DFT results

Calculations on trigonal Ga7Ag2 (P-31m) with r2SCAN meta-GGA yield a resistivity times mean free path along worst axis of 9.90 ×10⁻¹⁶ Ω m².

With r2SCAN meta-GGA, we obtain for monoclinic Ga6ZnAg2 (C2/m) a resistivity times mean free path along worst axis of 18.9 ×10⁻¹⁶ Ω m².

With r2SCAN meta-GGA, we obtain for tetragonal AlAg6Mg2 (P42/mnm) a resistivity times mean free path along worst axis of 15.9 ×10⁻¹⁶ Ω m².

With r2SCAN meta-GGA, we obtain for tetragonal RhNi6Co (P4/mmm) a resistivity times mean free path along worst axis of 7.96 ×10⁻¹⁶ Ω m² and a spin polarisation of current of 47 %.

Calculations on CrCo2Zn (P4/mmm) with r2SCAN meta-GGA yield a resistivity times mean free path along worst axis of 15.6 ×10⁻¹⁶ Ω m².

With r2SCAN meta-GGA, we obtain for orthorhombic In5Zn3Sr2 (Ibam) a resistivity times mean free path along worst axis of 18.2 ×10⁻¹⁶ Ω m².

With r2SCAN meta-GGA, we obtain for CuZnIn2 (Amm2) a resistivity times mean free path along worst axis of 11.1 ×10⁻¹⁶ Ω m².

With r2SCAN meta-GGA, we obtain for tetragonal Mo3Ta3N4 (P4mm) a resistivity times mean free path along worst axis of 156 ×10⁻¹⁶ Ω m².

With r2SCAN meta-GGA, we obtain for monoclinic Ti2Zr4C3S3 (C2/c) a resistivity times mean free path along worst axis of 68.0 ×10⁻¹⁶ Ω m².

Calculations on monoclinic Bi2BaSb (C2/m) with r2SCAN+rVV10 yield a resistivity times mean free path along worst axis of 92.0 ×10⁻¹⁶ Ω m².

With r2SCAN meta-GGA, we obtain for monoclinic Eu2KF8 (C2/m) a resistivity times mean free path along worst axis of 301 ×10⁻¹⁶ Ω m² and a spin polarisation of current of 100 %.

With r2SCAN meta-GGA, we obtain for monoclinic Cu2Pd6Ti (C2/m) a resistivity times mean free path along worst axis of 23.2 ×10⁻¹⁶ Ω m².

Calculations on orthorhombic AgEuCeSi3 (Fmmm) with r2SCAN meta-GGA yield a resistivity times mean free path along worst axis of 52.1 ×10⁻¹⁶ Ω m² and a spin polarisation of current of -26 %.

Calculations on orthorhombic Pd6NiMn5 (Immm) with r2SCAN meta-GGA yield a resistivity times mean free path along worst axis of 31.0 ×10⁻¹⁶ Ω m².

Calculations on monoclinic La6GeP2S3 (C2/m) with r2SCAN+rVV10 yield a resistivity times mean free path along worst axis of 27.9 ×10⁻¹⁶ Ω m².

Calculations on monoclinic InPt2RhBa8 (P2/m) with r2SCAN meta-GGA yield a resistivity times mean free path along worst axis of 66.9 ×10⁻¹⁶ Ω m².

With r2SCAN meta-GGA, we obtain for Ca8Au2Bi (C2/m) a resistivity times mean free path along worst axis of 43.6 ×10⁻¹⁶ Ω m².

With r2SCAN meta-GGA, we obtain for monoclinic BiAl2Pd8 (Cm) a resistivity times mean free path along worst axis of 17.8 ×10⁻¹⁶ Ω m².

With r2SCAN meta-GGA, we obtain for orthorhombic Ag3PtBa4 (Pmm2) a resistivity times mean free path along worst axis of 43.1 ×10⁻¹⁶ Ω m².

With r2SCAN+rVV10, we obtain for orthorhombic InBaRb2As2 (Pmc21) a resistivity times mean free path along worst axis of 882 ×10⁻¹⁶ Ω m².

Calculations on orthorhombic InCoMn2 (Imm2) with r2SCAN meta-GGA yield a resistivity times mean free path along worst axis of 73.4 ×10⁻¹⁶ Ω m².

Calculations on tetragonal IrLaGe (I41md) with r2SCAN meta-GGA yield a resistivity times mean free path along worst axis of 44.4 ×10⁻¹⁶ Ω m².

With r2SCAN meta-GGA, we obtain for tetragonal CoYAs2 (P4/nmm) a resistivity times mean free path along worst axis of 46.3 ×10⁻¹⁶ Ω m².

With r2SCAN meta-GGA, we obtain for tetragonal AlFeTi2 (P4/mmm) a resistivity times mean free path along worst axis of 24.7 ×10⁻¹⁶ Ω m² and a spin polarisation of current of 10 %.